First-principles data

r2SCAN+rVV10 run on Zr2HgH2 (I4/mmm), (101) surface finished: workfunction = 4.05 eV
r2SCAN run on Hf2Te (C2/m) finished: density = 11.15 g/cc, energy relative to competing phases = 18 meV atom⁻¹, cohesive energy Ec = 5.56 eV/atom, electronic density of states at the Fermi level N(EF) = 0.59 per eV per atom
r2SCAN run on Hf3P2 (Pnma) finished: magnetic moment = 0.00 μ_B/atom
r2SCAN, against HSE06's band edges run on Li3MgAlTe4 (Pnma), Sb on the Te site (Sb_Te) finished: EA − EV = 0.95 eV, depth of the defect's deepest level from the nearer band edge = 0.95 eV
VASP (PBE) run on tin in silicon (001) under hydrogen at Δμ = −0.2 eV finished: surface energy per unit area = 0.453 J m⁻², average surface stress σs = 0.485 N/m, phase-boundary distance = 0.076 eV, energy change on segregation = -0.183 eV
RPBE run on LaRh2P2 (P4/nmm), (100) surface finished: energy of carbon adsorption with the revised Perdew–Burke–Ernzerhof (RPBE) functional = 2.71 eV, adsorption energy of CH3 calculated with the RPBE functional = 0.76 eV, RPBE adsorption energy of C relative to that of CH3 = 1.95 eV
r2SCAN+rVV10 run on Li2HfBr6 (P-31m) finished: density = 4.86 g/cc, cohesive energy Ec = 3.71 eV/atom
RPBE run on Cu/Ir(111) surface (T = 250 °C, p = 2 Pa) finished: energy of the most favorable exchange with the second layer = 0.76 eV, activation energy for O + H = 1.21 eV